Calculated properties

a Pb(001) coating on ZrO2-terminated BaZrO<sub>3</sub>(001) was studied in r²SCAN+rVV10, where its interfacial spacing d equals 2.81 Å.